Simulation summary

Q: What does r²SCAN give for Na4OsO5 [I4]?
A: The magnetic ordering (Curie) temperature is 61 K, the mean-field critical temperature is 78 K, the θCW is 78 K, the bandwidth of spin-wave excitations is 36 meV, the spin-wave stiffness constant D is 97 meV Å² and the exchange stiffness constant is 0.65 pJ/m.

Q: What does HSE give for Zn4B6O12S [I-43m]?
A: The calculated direct band gap is 6.54 eV and the calculated band gap with SOC is 6.53 eV.

Q: What does r²SCAN give for RhPtSb4 [P21/c]?
A: The colour parameter L* is 80, the CIELAB a* (+ red, − green) is -1, the CIE 1976 b* coordinate is -1 and the C*ab is 2.

Task: estimate the r²SCAN result for La2Cu4ZnGa3 [P-4m2].
Answer: colour parameter L* 79, CIELAB a* (+ red, − green) 4, CIE 1976 b* coordinate 5 and C*ab 6

Q: What does r²SCAN give for Zr2CoCu [Fm-3m]?
A: The plasma energy is 4.24 eV, the r.m.s. Fermi speed is 4.39 ×10⁵ m/s, the ρ·λ is 13.1 ×10⁻¹⁶ Ω m² and the spin polarisation of the current is 29 %.

Task: estimate the r²SCAN result for CaSc5Ga6 [C2/m].
Answer: plasma energy 3.24 eV, r.m.s. Fermi speed 4.01 ×10⁵ m/s, ρ·λ 20.9 ×10⁻¹⁶ Ω m², minimum plasma frequency 3.03 eV, maximum Drude plasma frequency 3.39 eV and resistivity × MFP along the best axis 17.3 ×10⁻¹⁶ Ω m²

Task: estimate the r²SCAN+U result for NiIrSbO6 [P42nm].
Answer: magnitude of the Sb quadrupole coupling constant 111 MHz and highest NQR transition frequency for Sb 32.8 MHz

Q: What does r²SCAN+rVV10 give for La2ZnSe4 [Fd-3m]?
A: The cell volume per atom is 30.0 A^3/atom.

Q: What does HSE give for TlMgVO4 [F-43m]?
A: The calculated Eg is 5.02 eV.

Task: estimate the HSE result for La2InSbO7 [Imma].
Answer: calculated direct band gap 3.83 eV, calculated band gap with SOC 3.83 eV and calculated smallest direct gap including spin–orbit coupling (SOC) 3.83 eV

Q: What does r²SCAN give for Mg3Rh2 [I4/mmm]?
A: The spectral extent of optical hyperbolicity is 0.00 eV and the avg. Im ε_inter for λ from 800 to 2500 nm is 24.

Q: What does r²SCAN+U give for K3FeO4 [Pnma]?
A: The electron band mass is 18.00 m_e.

Q: What does r²SCAN give for BaCu2P2S6 [P-1]?
A: The m*_DOS (electrons) is 1.6 m_e, the effective density of states in the conduction band at 300 K is 5.3e+19 cm⁻³, the spacing of the two lowest CBs is 0.48 eV, the hole effective mass is 2.1 m_e, the m*_DOS,h is 2.7 m_e and the effective valence band density of states (300 K) is 1.1e+20 cm⁻³.

Q: What does r²SCAN+rVV10 give for Ba3PdO [C2/c]?
A: The cell volume per atom is 35.6 A^3/atom.

Task: estimate the r²SCAN result for Hf10FeSb5 [I422].
Answer: cell volume per atom 20.9 A^3/atom

Task: estimate the r²SCAN+U shifted to the HSE06 gap result for CrSbO4 [Cmmm].
Answer: refractive index extrapolated to infinite wavelength 2.04, ε∞ 4.17, refractive index n (λ = 589 nm) 2.09, zero-frequency electronic birefringence Δn(0) 0.136, Δn at 589 nm 0.141 and V-number 33